Computed values

Within a mean-field microkinetic model on rev-vdW-DF2 (worse than guessing on published processes), Rh growth on Rh(111) by thermal ALD, half-cycle A: RhH(PF3)4, half-cycle B: H2 (doses: 10 Pa for 2 s then 100 Pa for 10 s, with 5 s purges) (remark: this model missed its lab check; no growth of Rh, with solid Rh2P favoured; that may be false, as this functional puts deposition too far uphill; the precursor alone deposits more if its residues can form a compound; not yet steady; a gap in growth may be false, as a full layer can jam in the model) is found to have a net Rh GPC at 200 °C of 0.014 atoms/nm².